Computed values

We ran MS2 on cubic NbZrMo₄ in F-43m, #216 and found that its atomic volume is 17.5 Å^3/atom.
When rhombohedral Ga₂B₂P₃Sb in R3m, #160 is calculated with HSE, the atomic volume is 17.5 Å^3/atom.
We ran DFT-LDA on AlB2 in P6/mmm (-0.5% uniaxial strain along [0001]) and found that its atomic volume is 8.2 Å^3/atom.
When trigonal LaInSi₂ in P-3m1, #164 is calculated with SCAN+rVV10, the atomic volume is 23.4 Å^3/atom.
We ran DFT-LDA on Ba2SrSeO6 in Fm-3m and found that its atomic volume is 14.1 Å^3/atom.
We ran HSE06+D3 on TeS2 in C2 and found that its atomic volume is 29.6 Å^3/atom.
We ran r2SCAN+rVV10 on tetragonal Cs₂NiF₅ in P4/mmm, #123 (uniaxial strain ε = -2.4% along [001]) and found that its atomic volume is 20.1 Å^3/atom.
We ran MS-PBEl on Ti2CoAl3 in R-3m (at 2 GPa) and found that its atomic volume is 14.6 Å^3/atom.
We ran WC on cubic PdCu₄Sb in F-43m, #216 and found that its atomic volume is 13.7 Å^3/atom.
We ran MACE-MPA-0 (machine-learned potential) on orthorhombic TiVTa₂O₈ in Imm2, #44 and found that its atomic volume is 11.7 Å^3/atom.
We ran GGA-PBEsol on RbC2O2 in C2/m and found that its atomic volume is 16.7 Å^3/atom.
We ran DFT-LDA on trigonal SnSc₄Se₇ in P-3m1, #164 and found that its atomic volume is 23.1 Å^3/atom.
We ran GGA-PBEsol on monoclinic Ga₂Te₃ (gallium(III) telluride) in P2₁/m, #11 and found that its atomic volume is 28.5 Å^3/atom.
When cubic TiWNiAl in F-43m, #216 is calculated with optPBE-vdW, the atomic volume is 14.5 Å^3/atom.
We ran GGA-PBEsol on monoclinic Mg₄InGaBi₂N₈ in Pm, #6 and found that its atomic volume is 14.1 Å^3/atom.
We ran r²SCAN on rhombohedral Al₅AsSb₄ in R3m, #160 (pressure: 3 GPa) and found that its atomic volume is 26.8 Å^3/atom.